Within r²SCAN, a Ga atom (bonded to 4 O; 3.83 Å from the defect) at an O vacancy holding one H (charge +1; as H on metal; the missing O was bonded to 2 In and 2 Zn; nearest metals Zn at 2.0 Å, In at 2.2 Å, In at 2.2 Å, Zn at 2.5 Å and Zn at 3.5 Å) in a-InGaZnO (In:Ga:Zn = 2:1:1) (remark: not checked against measurements; a learned potential made the glass; without the cell's charged background, about 0.2 eV higher per unit of positive charge; with the core hole its sign may differ) is found to have an initial-state Ga 1s binding-energy shift (relative to its element's mean in the defect-free film) of 0.05 eV and an initial-state Ga 1s binding-energy shift (relative to the same atom without the defect) of 0.11 eV. A Ga atom (bonded to 4 O; 3.19 Å from the defect) at interstitial H (charge +1; as a hydroxyl; nearest metals Zn at 2.3 Å, Ga at 2.4 Å, Zn at 2.8 Å, Zn at 2.9 Å and Zn at 3.1 Å) in amorphous InGaZnO4 of low density (5.53 g/cm³) was studied in r²SCAN (remark: not checked against measurements; a learned potential made the glass; without the cell's charged background, about 0.2 eV higher per unit of positive charge; with the core hole its sign may differ), where its initial-state Ga 1s binding-energy shift (relative to its element's mean in the defect-free film) equals 0.12 eV and its initial-state Ga 1s binding-energy shift (relative to the same atom without the defect) equals 0.11 eV. A Ga atom (bonded to 4 O; 3.21 Å from the defect) at an O vacancy holding one H (charge +1; as H on metal; the missing O was bonded to 3 Ga; nearest metals Ga at 1.8 Å, Ga at 2.0 Å, Ga at 2.3 Å, Ga at 3.1 Å and Ga at 3.2 Å) in amorphous Ga2O3 was studied in r²SCAN (remark: not checked against measurements; a learned potential made the glass; without the cell's charged background, about 0.2 eV higher per unit of positive charge; with the core hole its sign may differ), where its initial-state Ga 1s binding-energy shift (relative to its element's mean in the defect-free film) equals 0.04 eV and its initial-state Ga 1s binding-energy shift (relative to the same atom without the defect) equals 0.03 eV. Within r²SCAN, a Ga atom (bonded to 4 O; 2.83 Å from the defect) at an O vacancy holding one H (charge +1; as H on metal; the missing O was bonded to 1 In, 1 Ga and 1 Zn; nearest metals Ga at 1.8 Å, In at 2.1 Å, Zn at 2.5 Å, Ga at 2.8 Å and Zn at 3.4 Å) in a-InGaZnO (In:Ga:Zn = 1:2:1) (remark: not checked against measurements; a learned potential made the glass; without the cell's charged background, about 0.2 eV higher per unit of positive charge; with the core hole its sign may differ) is found to have an initial-state Ga 1s binding-energy shift (relative to its element's mean in the defect-free film) of 0.09 eV and an initial-state Ga 1s binding-energy shift (relative to the same atom without the defect) of 0.02 eV. A Ga atom (bonded to 4 O; 3.16 Å from the defect) at an O vacancy (charge +2; the missing O was bonded to 3 Ga; nearest metals Ga at 1.7 Å, Ga at 2.1 Å, Ga at 2.2 Å, Ga at 2.4 Å and Ga at 3.2 Å) in amorphous In-Ga-O with In:Ga = 1:5 was studied in r²SCAN (remark: not checked against measurements; a learned potential made the glass; without the cell's charged background, about 0.2 eV higher per unit of positive charge; with the core hole its sign may differ), where its initial-state Ga 1s binding-energy shift (relative to its element's mean in the defect-free film) equals 0.64 eV and its initial-state Ga 1s binding-energy shift (relative to the same atom without the defect) equals 0.77 eV. A Ga atom (with a share of the trapped electrons; neighbours O at 1.84, 1.85 and 1.94 Å; nearest metal In at 2.81 Å; 2.66 Å from the defect) at interstitial H (charge -1; as a hydroxyl; nearest metals In at 2.6 Å, Ga at 2.7 Å, In at 2.7 Å, In at 2.7 Å and In at 2.8 Å) in amorphous In-Ga-Zn oxide (In:Ga:Zn = 10:1:1) was studied in r²SCAN (remark: not checked against measurements; a learned potential made the glass; it may ionize in a larger cell; metals trap two of the electrons, and in HSE06 such forms are almost never as stable as charge +1; without the cell's charged background, about 0.2 eV higher per unit of positive charge; with the core hole its sign may differ), where its initial-state Ga 1s binding-energy shift (relative to its element's mean in the defect-free film) equals 0.32 eV and its initial-state Ga 1s binding-energy shift (relative to the same atom without the defect) equals 0.45 eV. A Ga atom (bonded to 4 O; 3.69 Å from the defect) at an O vacancy holding two H (charge 0; as two H on metals; the missing O was bonded to 2 Ga and 1 Zn; nearest metals Ga at 1.7 Å, Zn at 1.9 Å, Ga at 2.9 Å, Zn at 3.4 Å and Zn at 3.6 Å) in amorphous Ga-Zn-O with Ga:Zn = 1:5 was studied in r²SCAN (remark: not checked against measurements; a learned potential made the glass; includes a lasting rearrangement of the glass; with the core hole its sign may differ), where its initial-state Ga 1s binding-energy shift (relative to its element's mean in the defect-free film) equals 0.34 eV and its initial-state Ga 1s binding-energy shift (relative to the same atom without the defect) equals 0.19 eV. A Ga atom (bonded to 4 O; 3.78 Å from the defect) at an O vacancy holding two H (charge 0; as two H on metals; the missing O was bonded to 2 In, 1 Ga and 1 Zn; nearest metals Zn at 1.9 Å, In at 2.2 Å, Ga at 2.3 Å, In at 2.6 Å and Zn at 3.1 Å) in a-InGaZnO (In:Ga:Zn = 2:1:2) was studied in r²SCAN (remark: not checked against measurements; a learned potential made the glass; includes a lasting rearrangement of the glass; with the core hole its sign may differ), where its initial-state Ga 1s binding-energy shift (relative to its element's mean in the defect-free film) equals 0.00 eV and its initial-state Ga 1s binding-energy shift (relative to the same atom without the defect) equals 0.02 eV. Within r²SCAN, a Ga atom (bonded to 4 O; 3.05 Å from the defect) at an O vacancy holding one H (charge +1; as H on metal; the missing O was bonded to 1 In and 2 Ga; nearest metals Ga at 2.1 Å, Ga at 2.5 Å, In at 3.1 Å, Ga at 3.2 Å and Ga at 3.6 Å) in amorphous In-Ga-O with In:Ga = 2:1 (remark: not checked against measurements; a learned potential made the glass; without the cell's charged background, about 0.2 eV higher per unit of positive charge; with the core hole its sign may differ) is found to have an initial-state Ga 1s binding-energy shift (relative to its element's mean in the defect-free film) of -0.06 eV and an initial-state Ga 1s binding-energy shift (relative to the same atom without the defect) of 0.04 eV. A Ga atom (bonded to 4 O; 3.67 Å from the defect) at interstitial H (charge -1; as H on metal; nearest metals Ga at 1.6 Å, Zn at 2.4 Å, Ga at 3.0 Å, Ga at 3.2 Å and Zn at 3.3 Å) in amorphous Ga-Zn-O with Ga:Zn = 1:1 was studied in r²SCAN (remark: not checked against measurements; a learned potential made the glass; usually not the lowest form at this charge; without the cell's charged background, about 0.2 eV higher per unit of positive charge; with the core hole its sign may differ), where its initial-state Ga 1s binding-energy shift (relative to its element's mean in the defect-free film) equals 0.00 eV and its initial-state Ga 1s binding-energy shift (relative to the same atom without the defect) equals 0.03 eV. Within r²SCAN, a Ga atom (bonded to 4 O; 3.42 Å from the defect) at interstitial H (charge -1; as a hydroxyl; nearest metals Zn at 2.3 Å, Zn at 2.4 Å, Ga at 2.4 Å, Zn at 2.7 Å and Zn at 2.9 Å) in a-InGaZnO (In:Ga:Zn = 1:3:6) (remark: not checked against measurements; a learned potential made the glass; metals trap two of the electrons, and in HSE06 such forms are almost never as stable as charge +1; without the cell's charged background, about 0.2 eV higher per unit of positive charge; with the core hole its sign may differ) is found to have an initial-state Ga 1s binding-energy shift (relative to its element's mean in the defect-free film) of 0.12 eV and an initial-state Ga 1s binding-energy shift (relative to the same atom without the defect) of 0.07 eV. Within r²SCAN, a Ga atom (bonded to 5 O; 2.75 Å from the defect) at an O vacancy holding one H (charge -1; as H on metal; the missing O was bonded to 3 Ga; nearest metals Ga at 1.5 Å, Ga at 1.7 Å, Ga at 2.1 Å, Ga at 3.2 Å and Ga at 3.4 Å) in amorphous Ga-Zn-O with Ga:Zn = 5:1 (remark: not checked against measurements; a learned potential made the glass; metals trap two of the electrons, and in HSE06 such forms are almost never as stable as charge +1; without the cell's charged background, about 0.2 eV higher per unit of positive charge; with the core hole its sign may differ) is found to have an initial-state Ga 1s binding-energy shift (relative to its element's mean in the defect-free film) of -0.09 eV and an initial-state Ga 1s binding-energy shift (relative to the same atom without the defect) of -0.11 eV.